## Fe$_3$Zn (R$\bar{3}$m)
PET-OMat-S (machine-learned potential) results
remark: without LO-TO splitting
top zone-centre optical mode: 262 cm^-1